DFT results

* MnPdS4 (Imma): r2SCAN shifted to the HSE06 gap calculated onset above band gap 0.58 eV, onset of direct absorption at 10 per μm 1.40 eV, direct absorption at 589 nm 52 per μm, efficiency of an ideal solar cell 0.5 μm thick by direct absorption 12.7 %
* BaAg₂RuCl₈ (barium silver ruthenium chloride) (P1̄): r2SCAN+rVV10 shifted to the HSE06 gap calculated onset above band gap 0.02 eV, onset of direct absorption at 10 per μm 1.00 eV, direct absorption at 589 nm 13 per μm, efficiency of an ideal solar cell 0.5 μm thick by direct absorption 28.9 %